DFT results

non-crystalline SiO2 with F, in reconstructed form, one impact of a neutral 25 eV Xe atom, incident along the normal, aimed at a point 0.1 Å from the highest Si atom, on a line that passes 0.89 Å from F 0.8 Å above the top and 0.10 Å from Si 0.4 Å below the top, slab at 0 K; r2SCAN molecular dynamics (remark: one trajectory, not a mean; a learned potential made the glass); greatest depth of the Xe (below the host's highest atom, negative above it) -0.06 Å; closest approach of the projectile to any F atom 2.07 Å; closest approach of the projectile to any O atom 2.23 Å; closest approach of the projectile to any Si atom 2.03 Å